compound & symmetry & system & theory & remark & result \\
\hline
tetragonal Al$_{2}$GaInP$_{4}$ & I$\bar{4}$, no. 82 & Cd-on-Al substitution (CdAl) (site 2 of 2), 1 in 10 & HSE & - & calculated widest gap in the density of states around E$_F$ 2.204 eV; calculated E$_{LUMO}$ − E$_{HOMO}$ 0.000 eV \\
W2S3Te & C2/m & sheet, 4 layers & HSE06+D3(BJ) & - & calculated E$_{gap}$ 1.22 eV \\
Rb$_2$Li$_2$ZrTe$_4$ (rubidium lithium zirconium telluride) & #5 & neutral Rb vacancy, calculated in a cell of 36 atoms & r²SCAN & - & average outward breathing displacement of the defect's nearest neighbours -0.031 Å; largest displacement of a host atom 0.235 Å \\
tetragonal Ce1 Cu2 Si2 & I4/mmm & (100) surface plane, 6.0 Å film & MS-PBEl & - & density of electronic states g(E) within roughly 0.2 eV on either side of the Fermi level 1.368 states/eV per atom \\
HfZr$_7$C$_4$N & #160 & - & BEEF-vdW & doubtful: the average over energy may be far from the value at the Fermi level itself, and can even change the other way & density of electronic states g(E) within roughly 0.4 eV on either side of the Fermi level 0.393 states/eV per atom \\
Rh$_2$CuAl intermetallic & #123 & neutral Cu antisite on the Rh site, calculated in a cell of 32 atoms & HSE & - & density of electronic states g(E) within roughly 0.4 eV on either side of the Fermi level 0.556 states/eV per atom \\
Sr$_5$N$_2$Se$_2$ & #12 & (100) facet, 11.5 Å slab & r²SCAN & - & ionization potential (IP) 3.33 eV \\
Ta3In2Se6 & C2 & neutral In-on-Ta antisite (site 2 of 2), 33-atom cell, from the pure elements & BEEF-vdW & doubtful: it includes the strain energy of another functional's geometry & defect formation enthalpy ΔH$_f$ 3.01 eV \\